HSE predicts that HfTi2C3 (P3m1) has a calculated electronic band gap of 1.03 eV.
GGA-PBEsol gives In<sub>2</sub>Al<sub>2</sub>NP<sub>3</sub> (Pmm2) (+3% strain applied along the [010] axis) a calculated electronic band gap of 0.20 eV.